First-principles data

When the reaction HfH* + F* + SiH4(g) → HfH2* + SiH3F(g) at a top Hf atom (originally bonded to 6 F; already out on the surface, 6.3 Å from its lattice site) on fluorinated monoclinic HfO2(-111), with 18.3 F per nm² (in a rebuilt form of the surface, 1.31 nm² cell) is calculated with HSE06-D3(BJ)//r2SCAN+rVV10 (remark: not checked against measurements; includes a rearrangement of the surface; the surface has many rebuilt forms, and lower ones may exist; the surface is metastable, as it has a lower form), the ΔE_rxn for the ligand-uptake step is 0.94 eV.
When the V_Al–P complex in Ti2AlC (P6_3/mmc) (6 Ti and 6 Al around the phosphorus atom) is calculated with r2SCAN+rVV10 on rescaled r2SCAN geometries (remark: not checked against measurements), the vacancy trapping energy of interstitial phosphorus neglecting zero-point energy (positive when trapping is favorable) is 3.44 eV and the energy released when the vacancy captures an interstitial P atom (positive if exothermic, with r²SCAN zero-point correction) is 3.46 eV.
When a free-standing (100) slab of polar orthorhombic (Pca21) Hf0.5Zr0.5O2 with 6 cation layers (polar along c, Hf and Zr alternating plane by plane, 1×2 supercell, clean, 2 In replacing Hf and 1 missing O per 51 Å² cell, dopants placed in the subsurface cation layer of the face that had the lower vacuum level prior to doping) is calculated with PBEsol on r2SCAN+rVV10 geometries (remark: the same calculation in r2SCAN+rVV10 missed its lab check; the doped film is only metastable with the dopants in the middle; includes a rearrangement of a face with the dopants in the middle), the In dopant segregation energy referenced to the mid-film position, negative for favorable segregation is -0.120 eV per In.
We ran PBEsol on rescaled r2SCAN geometries on the V_Nb–Cl complex in NbAl3 (I4/mmm) (Cl neighboring 8 Al, incl. Nb vacancy formation, μ_Cl from Cl2(g), μ_Nb from pure Nb) (remark: not checked against measurements) and found that its solution energy E_sol excluding zero-point energy is 2.62 eV and its energy of solution corrected for zero-point vibrations using r2SCAN frequencies is 2.64 eV.
We ran rev-vdW-DF2 on Cl adsorbed on Sc-terminated ScSi(010) (cell axes with c < a < b, Cl density 1.7 nm⁻², most stable configuration) and found that its z(Cl) − z(top atoms of clean surface) is 2.17 Å, its distance between Cl and the closest Sc atom is 2.63 Å and its q_Bader(Cl) is -0.76 e.
When the band of the bend of OH bonded to three Al (the highest in wavenumber of 4 such; 3 modes per cell) at the reacting site after the step O-H* + HfCl4 → O-HfCl3* + HCl on hydroxylated α-Al2O3(1-102) slab bearing 4.1 terminal and 4.1 bridged OH per square nanometer of surface (cell covering 1.2 square nanometres) is calculated with r2SCAN+rVV10 (remark: such values missed their lab check in r2SCAN+rVV10; the product may have lower forms), the lower end of the band's harmonic frequency range is 1211 cm⁻¹, the ν̃_harm of the band's highest-wavenumber component is 1246 cm⁻¹, the harmonic vibrational frequency for an electric field normal to the surface is 1230 cm⁻¹ and the harmonic vibrational frequency (E ∥ surface) is 1225 cm⁻¹.
When wurtzite-type GaN with beryllium substituted on 4.17% and germanium on 4.17% of the cation sites (stress-free, Ga44Be2Ge2N48 SQS supercell, one configuration, monodomain) is calculated with GGA-PBEsol (remark: the same calculation in r2SCAN+rVV10 missed its lab check), the piezoelectric strain coefficient d33 is 2.5 pm/V, the piezoelectric strain coefficient d31 is -1.4 pm/V, the piezoelectric strain coefficient d15 is -2.9 pm/V and the d33,f with in-plane substrate clamping, along c is 1.85 pm/V.
We ran HSE06 on r2SCAN geometries on a Zn atom (bonded to 4 O at 1.97 to 2.02 Å) in a-Ga-Zn-O (cation ratio Ga:Zn = 2:1) (quenched sample no. 6, free of defects) (remark: such values missed their lab check; a learned potential made the glass; the sign means little, as η is near 1) and found that its C_Q(⁶⁷Zn) is -5.9 MHz.
When the reaction Ir(CH2CHCH2)(CO)3* + H* → Ir(CO)3* + CH3CHCH2* on Ir(211) precovered with 5.5 H per nm² (1.82 nm² cell) is calculated with r2SCAN+rVV10//rev-vdW-DF2 (remark: the same calculation in rev-vdW-DF2 missed its lab check on clean surfaces' barriers; an adsorbed state may be short-lived; it may split as it lands; only an estimate, as no saddle converged), the E_act vs. separately adsorbed reactants is 0.61 eV.
We ran HISS on V_O near the orthorhombic HfO2(100)/amorphous SiO2 interface (a-SiO2 side, 5.9 Å from interface 2, site with 2 Si nearest neighbors) (remark: one site in one model; the same calculation in HSE06 missed its lab check) and found that its defect charge transition energy (+2/0) above the valence band edge of orthorhombic HfO2 is 2.14 eV.
We ran HSE06 on r2SCAN geometries on a Zn atom (bonded to 4 O and 1 H; to 4 O without the defect; 1.85 Å from the defect) at an O vacancy with one H 2.8 Å away (charge -1; as H on metal; the missing O was bonded to 3 Ga; the metals nearest to the vacant site are Ga at 1.5 Å, Ga at 1.6 Å, Ga at 2.5 Å, Zn at 3.3 Å and Zn at 3.7 Å) in a-Ga-Zn-O (cation ratio Ga:Zn = 1:2) (remark: such values missed their lab check; a learned potential made the glass; metals trap two of the electrons, and in HSE06 such forms are almost never as stable as charge +1) and found that its C_Q(⁶⁷Zn) is 15.9 MHz.
When a single-atom Al adsorbate on free-standing puckered GeSe monolayer is calculated with rev-vdW-DF2 (remark: the same atoms are lower as another defect; its spin or shape changed in this method; not checked against measurements), the binding energy of the free neutral atom to the sheet (positive if bound) is 1.67 eV.